When BiIn3Pd8 in P-6m2, #187 is calculated with PBE, the mean atomic volume is 17.6 Å^3/atom.
We ran PBE on Ge2PbSi in P-4m2, #115 and found that its mean atomic volume is 27.0 Å^3/atom.